## N9Na2NiTi6 [C2/m]
r²SCAN results
magnetic moment: 0.00 Bohr magnetons per atom

## KNaO4Ru [Pna21]
r²SCAN results
magnetic moment: 0.00 Bohr magnetons per atom

## AsBaPZn2 [P21/c]
r²SCAN results
magnetic moment: 0.00 Bohr magnetons per atom

## Au5BeSb3V [Fmmm]
r2SCAN+rVV10 results
magnetic moment: 0.00 Bohr magnetons per atom

## Cs9O24SrTcW5 [P1]
HSE results
magnetic moment: 0.00 Bohr magnetons per atom

## Fe2Ga2Ge3 [I4/mmm]
r²SCAN results
magnetic moment: 0.00 Bohr magnetons per atom

## Si5Sr3Tm2 [P21/m]
r²SCAN results
remark: 4f moments left out; the magnetic order is undecided
magnetic moment: 0.03 Bohr magnetons per atom

## HfV3Al12 [P42/mnm]
r²SCAN results
magnetic moment: 0.06 Bohr magnetons per atom

## NbRuS4 [C2/c]
r2SCAN+rVV10 results
magnetic moment: 0.00 Bohr magnetons per atom

## Zn2ZrO4 [Pbcn]
r²SCAN results
magnetic moment: 0.00 Bohr magnetons per atom

## MoN4Sc2 [Imma]
r²SCAN results
magnetic moment: 0.00 Bohr magnetons per atom

## MgSe5Si2 [C2/m]
r2SCAN+rVV10 results
magnetic moment: 0.00 Bohr magnetons per atom